Computed values

According to AM05, Al₆Ga₄PdAgLi₆ (space group No. 189) (remark: doubtful: it includes the strain energy of another functional's geometry) has an energy of mixing from Li3PdGa2Al3 and Li3AgGa2Al3 in the P-62m structure of 0.295 meV/atom.